Simulation summary

Crystal  System  Theory  Remark  Segregation energy from its most stable site in bulk Rh (negative if bound) [eV]
Sc diffusion along the Rh(111)/O-terminated α-quartz SiO<sub>2</sub>(0001) coincidence interface  matched at 13:4 surface cells, rotated by 13.9°, SiO2 strained by -1.5% and -1.5%  GGA-PBEsol  the same calculation in r2SCAN missed its lab check; an idealized interface; metastable, as the host can rebuild around the defect  -2.74
Cl migration along the Ti-terminated Rh(111)/TiN(111) coincidence interface  matched at 16:13 surface cells, rotated by 13.9°, TiN strained by -0.4% and -0.4%  GGA-PBEsol  the same calculation in r2SCAN missed its lab check; an idealized interface  -0.91